First-principles data

When the etch step (*O)3SiF + HF(g) + NH3(g) → (*O)2SiF2 + *OH + NH3(g) (HF breaking the Si-O back bond, with NH3 as the proton's relay) on amorphous SiO2 with a free OH density of 1.4 nm⁻² (1.45 nm² slab cell, reaction at the Si with starting bonds of 1.58 Å to F and 1.62, 1.64 and 1.66 Å to O, of which the 1.66 Å one is cleaved) is calculated with rev-vdW-DF2//r2SCAN+rVV10 (remark: not checked against measurements; one patch of a glass that a learned potential made; one site of one small amorphous model; other bonds change too; the surface is metastable, as it has a lower form), the reaction energy from separated reactants to separated products is -1.63 eV and the desorption energy E_des of the volatile product is 0.60 eV. We ran DD-PBE0 on HSE06 geometries on a H_i-Si_Hf pair in hafnon (hafnium silicate) (charge +2, spin 1/2, about C1 symmetry, nucleus: Si with 4 O at 1.58 to 1.67 Å, 1.67 Å from the atom with the most spin) and found that its Voronoi spin population of the atom is -0.012 electrons. When a Mg_B-C_N pair in cubic boron nitride (space group F-43m, No. 216) (charge 0, C3v symmetry, atom: the defect's C, with 3 B and 1 Mg as neighbours) is calculated with HSE06 at r2SCAN's lattice, the largest wavenumber from the one-atom partial Hessian (rest of the lattice frozen) is 926 1/cm. When a N_i-In_Ga pair in gallium nitride (spin magnetic moments of 2 and 1 μB in charge states +1 and 0, respectively, metastable in charge state 0) is calculated with DD-r2SCAN (remark: the pair isn't bound at some charges; such values missed their lab check), the emission linewidth at 0 K for hole capture by the 0 charge state is 0.47 eV. We ran HSE06 on r2SCAN geometries on an O atom (bonded to 3 In and 1 Zn; 3.66 Å from the defect) at an O vacancy (charge 0; the missing O was bonded to 4 In; nearest metals In at 1.8 Å, In at 2.1 Å, In at 2.2 Å, In at 2.8 Å and In at 3.5 Å) in amorphous phase of In-Ga-Zn-O with 4:1:1 cation stoichiometry (remark: such values missed their lab check; a learned potential made the glass; includes a lasting rearrangement of the glass) and found that its electric quadrupole coupling constant C_Q of the O-17 nucleus is -3.83 MHz. We ran harmonic transition-state theory on optB88-vdW//rev-vdW-DF2 on the surface reaction RhCl(CO)2(ads) + Al(ads) → Rh(CO)2(ads) + AlCl(ads) on Rh(100) (remark: the same calculation in rev-vdW-DF2 missed its lab check on barriers) and found that its common logarithm of the rate constant of the forward reaction in s⁻¹ per site, at 200 °C and unit coverages is 11.0, its common logarithm of the rate constant of the forward reaction in s⁻¹ per site, at 300 °C and unit coverages is 11.3, its common logarithm of the rate constant of the forward reaction in s⁻¹ per site, at 400 °C and unit coverages is 11.5 and its 300 °C reverse rate constant per site at unit coverages, log10(k/s⁻¹) is 5.3. When the point defect Mo_Mg in orthorhombic MgZnO2 (space group Pmc21, No. 26) (alloy with ordered site occupancies) is calculated with DFT-r2SCAN, the d_min(Mo–O), q = +4 is 1.79 Å, the distance of the Mo atom from the lattice site, charge +4 is 0.06 Å, the d_min(Mo–O), q = +3 is 1.84 Å, the distance of the Mo atom from the lattice site, charge +3 is 0.17 Å, the d_min(Mo–O), q = +2 is 1.93 Å and the distance of the Mo atom from the lattice site, charge +2 is 0.27 Å. We ran r2SCAN on HSE06 geometries on Ga on Al's site next to La on Al's site in alpha-Al2O3 (space group R-3c) (charge +2, spin 1, about C1 symmetry, nucleus: Ga with 5 O at 1.82 to 2.13 Å, part of the defect, 2.37 Å from the atom with the most spin) (remark: the isotropic part lacks core polarization; in a test radical the isotropic part was over 25% off the all-electron value) and found that its A_iso(⁶⁹Ga) is -21.2 MHz and its axial hyperfine coupling constant b of ⁶⁹Ga (with A∥ = a + 2b) is -0.65 MHz.